{"formula": "layered hexagonal (held flat) AlN with Mg on 12.5% of the cation sites and Zr on 12.5% of the cation sites, with the dopants filling adjacent basal planes in turn", "case": "stress-free, Al36Mg6Zr6N48 cell", "xc": "DFT (PBEsol)", "remark": "not checked against measurements", "unit-cell parameter a [Å]": 3.425, "lattice parameter c [Å]": 4.207}
{"formula": "hexagonal La2O3(0001) with no adsorbates", "case": "etch step CH3F(g) → CH3 (on 1 O) + F (on 3 La), with the surface's La-O formed (CH3F breaking its C-F bond), computational cell spanning 1.20 nm² in the surface plane", "xc": "transition-state theory on RPBE//r²SCAN+rVV10", "remark": "not checked against measurements", "log10 of the rate of passage through the TS in s⁻¹ per free site from the gas-phase reactant at 1 Torr and 25 °C": -33.3, "log10 of the rate of passage through the TS in s⁻¹ per free site from the gas-phase reactant at 1 Torr and 250 °C": -18.0, "log10 of the rate of passage through the TS in s⁻¹ per free site from the gas-phase reactant at 1 Torr and 600 °C": -9.6}
{"formula": "monoclinic HfO2", "case": "Si–Y complex (Si_Hf–Y_Hf), charge 0, spin 1/2, about C1 symmetry, nucleus: Si with 5 O at 1.67 to 1.84 Å, part of the defect, 2.95 Å from the atom with the most spin", "xc": "PBEsol on HSE06 geometries", "remark": "a lower, rearranged state exists; the isotropic part lacks core polarization", "isotropic hyperfine constant a(²⁹Si) [MHz]": 15.6, "silicon-29 dipolar hyperfine coupling constant (A∥ − A_iso)/2 [MHz]": -0.37}
{"formula": "one F atom replacing one O atom in amorphous In-Ga-Zn oxide (In:Ga:Zn atomic ratio 1:1:2)", "xc": "HSE06 hybrid DFT", "remark": "a learned potential made the glass; not checked against measurements", "standard deviation over sites of the Fermi level, counted upwards from the conduction band minimum, at which the ion takes two electrons and parts into a neutral O vacancy and a distant ion (charge +1) [eV]": 0.22}
{"formula": "atomic layer deposition (thermal) of cobalt on Co(0001) from the amidinate Co(iPr-amd)2 and then O2", "case": "doses: 10 Pa for 2 s then 100 Pa for 10 s, with 5 s purges, iPr-amd: N,N'-diisopropylacetamidinate", "xc": "a mean-field microkinetic model on optB88-vdW//rev-vdW-DF2 (worse than guessing on published processes)", "remark": "this model missed its lab check; the growth of metal is probably false, as such processes give oxides; the precursor already loosens a ligand as it lands; the model has no sink for the precursor's carbon, so any that stays limits growth; no sign that the precursor is stable; saturation is unsure, as dense layers rebuild the surface", "upper bound of the ALD temperature window, 50–400 °C scan [°C]": 400}
{"formula": "the aqueous cleavage of the Si-O bond of Si(CH3)2(OH)-OSi(OH)3 (a cluster model of a low-k organosilicate) by H2F3⁻", "case": "3 further explicit waters, etchant at 1 mol/L, associative path", "xc": "ωB97M-V/C-PCM//B3LYP-D4", "remark": "this method missed its lab check; the change with temperature is unreliable", "log10 k (Eyring, per bond, k in s⁻¹, 80 °C, 1 M etchant)": 1.1}
{"formula": "phosphorus substituted for scandium at the coincidence-site-lattice (CSL) interface of Al3Sc(111) and Ti(0001)", "case": "1 solute per 0.87 nm², 1:4 surface unit cell match, twist angle 0°, Ti strain -1.6% and -1.6%", "xc": "RPBE", "remark": "the same calculation in r2SCAN missed its lab check; an idealized interface, with no sites tried inside the Ti; the conductor would break within itself first", "solute-induced change in the work of separation per solute atom in the Rice-Wang model, solute on the Ti side after fracture (negative = embrittling) [eV]": -0.23}
{"formula": "gas-phase CH4 activation by RhCl3 through oxidative addition to yield RhH(CH3)Cl3", "xc": "ωB97X-D3(BJ)", "remark": "a ground state's spin is unsure", "net charge on the Rh atom in reactant 1 by Hirshfeld partitioning [e]": 0.47}
{"formula": "gallium zinc oxide (amorphous, 5 Ga per 1 Zn)", "case": "Ga atom (bonded to 4 O; to 5 O without the defect; 3.91 Å from the defect) at an O vacancy holding one H (charge -1; as H on metal; the missing O was bonded to 3 Ga; nearest metals Ga at 1.8 Å, Ga at 1.8 Å, Ga at 1.9 Å, Zn at 3.6 Å and Ga at 3.6 Å)", "xc": "HSE06 on r²SCAN geometries", "remark": "such values missed their lab check; a learned potential made the glass; metals trap two of the electrons", "⁷¹Ga quadrupolar coupling constant C_Q [MHz]": -23.5}
{"formula": "a free-standing (111) film of 6 cation layers cut from monoclinic (P21/c) ZrO2", "case": "bare, doped with 1 Ti for Zr per 49 Å² cell, dopants in the second cation layer", "xc": "r²SCAN+rVV10", "remark": "this method missed its lab check", "energy change on moving Ti from the slab centre to this site (negative if favourable) [eV per Ti]": -0.156}
{"formula": "bare Ta(110)", "case": "Cl atom (bonded to 3 Ta of the surface) of reacted TaCl5 (split into Cl3Ta (on Ta) and 2 × Cl (on Ta)), coverage 0.81 per nm²", "xc": "PBEsol ΔSCF on r²SCAN+rVV10 geometries", "remark": "not checked against measurements; other products may be lower", "ΔEB(Cl 2p3/2) + Φ(adsorbate-free surface), relative to the average over 5 Cl bonded to Ta in gaseous TaCl5 [eV]": -1.35}
{"formula": "Pbcn Hf0.5Zr0.5O2 (111) slab in vacuum (5 cation layers)", "case": "Miller indices referred to a 4.9 × 5.7 × 5.2 Å cell, alternating Hf and Zr planes, 2 O each replaced by 2 F per surface per 48 Å² cell", "xc": "LDA on r²SCAN+rVV10 geometries", "remark": "not checked against measurements", "γ_surf (mean of both faces, relative to the crystal and free HF and H2O at 0 K) [J m-2]": -0.18, "E_rel w.r.t. bulk monoclinic P21/c, HF(g) and H2O(g) at 0 K [meV per cation]": 140.7, "parent-crystal ΔE vs. bulk monoclinic (P21/c) [meV per cation]": 194.4, "magnitude of the vacuum-level step across the film [eV]": 0.05}
{"formula": "O vacancy with 2 added F atoms near the monoclinic HfO2(001)/amorphous SiO2 interface", "case": "interface 1, 2.5 Å deep in the monoclinic HfO2", "xc": "HSE06 hybrid DFT", "remark": "one site in one model", "net spin polarization N↑ − N↓ in charge state +2 [μB]": 0.00}
{"formula": "4H-SiC", "case": "F–Sc complex (F_C–Sc_Si), 4H, q = 0, point group C1 (approximately Cs)", "xc": "RPBE at r²SCAN's lattice", "length of the defect's F-Si bond [Å]": 1.659}
{"formula": "the aqueous oxidation of the Si-C bond of Si(OH)2F-CH2SiH3 (a cluster model of SiC or SiCO) by peracetic acid", "case": "3 further explicit waters, etchant at 1 mol/L, multistep oxidation", "xc": "PBE0-D3(BJ)/SMD//B3LYP-D4", "remark": "this method missed its lab check", "ΔG(separated reactants → reactant complex) at 25 °C [kJ/mol]": 13.5, "free energy of the adduct intermediate relative to the isolated reactants at 25 °C [kJ/mol]": 64.1, "free-energy barrier height of TS2 vs. free reactants (C–O made, Si–C and O–O broken, H transferred), 25 °C [kJ/mol]": 130.0, "free energy of the product complex with respect to the isolated reactants at 25 °C [kJ/mol]": -295.0}
{"formula": "wurtzite ZnO", "sg": "P63mc", "case": "Ag on Zn's site next to N on O's site, charge +1, spin 1/2, about Cs symmetry, nucleus: O with 1 N at 1.27 Å and 2 Zn at 2.10 Å, 1.27 Å from the atom with the most spin", "xc": "HSE06 hybrid DFT", "remark": "this charge is never the stable one; the ground state is unsure", "isotropic ¹⁷O hyperfine constant A_iso [MHz]": -39.0, "A_dip(¹⁷O) (A∥ = A_iso + 2A_dip) [MHz]": 36.1, "CQ(¹⁷O) [MHz]": -8.56, "η": 0.52, "site spin magnetisation (Voronoi-cell integration) [electrons]": 0.372, "site-projected net spin of s character (PAW sphere) [electrons]": 0.006}